Simulation summary

We ran BLYP on Ga substituting for In (site 1 of 2) in CuZn3InS5 [P1] (1 in 4) (remark: doubtful: it includes the strain energy of another functional's geometry) and found that its ΔE$_{sub}$ is -0.2 eV.

When a (100)-oriented Ag$_{2}$KSbSe$_{4}$ surface [I$\bar{4}$2m] (14.0 Å thick film) is calculated with r2SCAN, the electron affinity is 4.2 eV.

We ran r2SCAN on a neutral Pd vacancy (site 3 of 3) in Pd5Ag4Zn [P4/mmm] (40-atom cell) and found that its density of states within about 0.4 eV of the Fermi energy is 0.398 states/eV per atom.

We ran HSE06 on ordered Sn$_{0.1}$Ge$_{0.3}$Si$_{0.6}$ [R3m] and found that its calculated largest energy gap near the Fermi level is 0.559 eV and its calculated ε(lowest unoccupied) − ε(highest occupied) is 0.559 eV.

We ran r2SCAN+D3(BJ)-ATM on the point defect In$_{Sn}$ (next to 2 Si and 2 Sn) in ordered Sn$_{0.25}$Ge$_{0.1875}$Si$_{0.5625}$ [Pm] (sublattice concentration 1/8) and found that its ΔE$_{sub}$ is 0.4 eV.

When a (100)-oriented Ag$_{2}$RhF$_{8}$ surface [C2/m] (4.8 Å thick film) is calculated with HSE06, the density of states within about 0.2 eV of the Fermi energy is 0.153 states/eV per atom, the spin polarization near the Fermi level is -100 % and the highest spin moment of any atom is 1.141 Bohr magnetons.

When the (100) surface of NiSeO3 [Pnma] (8.8 Å film) is calculated with PET-OMat-S (machine-learned potential) (remark: not the ground state), the specific surface energy is 0.6 J m⁻².

When the neutral point defect B$_{i}$ in Al$_{3}$Ag$_{4}$ [P1] (supercell size: 28 atoms) is calculated with LDA, the density of states within about 0.4 eV of the Fermi energy is 0.287 states/eV per atom.

We ran r2SCAN on a (10$\bar{1}$1)-oriented Co$_{5}$Ge$_{3}$ surface [P6$_{3}$/mcm] (5.6 Å thick film) and found that its density of states within about 0.2 eV of the Fermi energy is 0.450 states/eV per atom, its spin polarization near the Fermi level is -16.41 % and its highest spin moment of any atom is 1.779 Bohr magnetons.

We ran PBEsol on a (001)-oriented PdPt$_{2}$Ta surface [Pmmn] (14.5 Å thick film) and found that its work function Φ is 5.2 eV.

When an atomically thin sheet of Bi$_{2}$SSeI$_{2}$ is calculated with BLYP (remark: doubtful), the ionization energy is 5.8 eV.

When a vanadium substitutional on hafnium in ordered Hf$_{0.5}$Ti$_{1.5}$Al [P$\bar{3}$m1] (sublattice concentration 1/6) is calculated with PBEsol, the ΔE$_{sub}$ is 0.6 eV.

When an atomically thin sheet of ScSCl [Pmmn] (layer count 3) is calculated with LDA, the electron affinity is 5.0 eV.

We ran r2SCAN+SOC on the point defect Nb$_{Ti}$ in TiCaSb$_{2}$ [R$\bar{3}$m] (sublattice concentration 1/7) and found that its density of states within about 0.4 eV of the Fermi energy is 0.456 states/eV per atom.

When a (001) film of Ti2Nb (about 13 Å thick, with Ta for the outermost Ti) is calculated with r2SCAN, the work function Φ is 3.6 eV.

When a (11$\bar{2}$0)-oriented FeMgRb$_{2}$H$_{6}$ surface [P$\bar{3}$m1] (6.0 Å thick film) is calculated with HSE12s, the calculated band gap is 2.9 eV.